DFT results

Formula	Symmetry	System	Method	Mean nearest-neighbour distance [Å]	Film thickness t from the outermost nuclear positions [Å]	min. internuclear distance [Å]
Nb5AlSn2	I4/mcm	(101) surface, 9.2 Å film	r2SCAN	2.727	7.743	2.599
Ba2AuCu	Fm-3m	(110) surface, 5.5 Å film	r2SCAN	3.116	3.088	3.103